Simulation summary

PET-OMAD-S (machine-learned potential) gives the potassium lithium thallium phosphide KLiTlP in R3m (remark: without LO-TO splitting) a maximum zone-center phonon frequency (no LO-TO splitting) of 404 cm^-1.